Simulation summary

[LDA] BaSr3Al8 (P3m1), on the lattice of BaCa3Al8: density of states within about 0.4 eV of the Fermi level = 0.495 states/eV per atom
[r2SCAN+SOC] L12 Pd3Fe, (110)-plane biaxial strain: +4.5%: density of states within about 0.2 eV of the Fermi level = 0.676 states/eV per atom, largest spin moment on one atom = 3.545 μB, largest orbital moment on one atom, in size = 0.065 μB; vs experiment: unstrained Pd3Fe (Cu3Au type, Pm-3m): ordered moment 2.86 μB (for Fe)